Computed values

| compound | symmetry | case | method | theoretical band gap [eV] |
|---|---|---|---|---|
| Pt5Ge2Si3 | P2/m | at 4.5 GPa | LDA | 0.00 |